Computed values

CuAl (space group C2/m), Ru on Cu's site, the 2a Cu site, cell with β = 125° by RPBE + defect scattering theory (remark: not checked against measurements) -> orientationally averaged specific residual resistivity (dilute limit) 10.9 μΩ cm per at.%
monoclinic ZrO<sub>2</sub> (space group P2<sub>1</sub>/c), (H<sub>i</sub>–H<sub>i</sub>) defect complex, charge +1, spin 1/2, about C1 symmetry, nucleus: Zr with 7 O at 2.04 to 2.32 Å, 4.0 Å from the atom with the most spin by PBEsol on HSE06 geometries (remark: this charge is never the stable one) -> net unpaired spin inside the atomic Voronoi polyhedron 0.035 electrons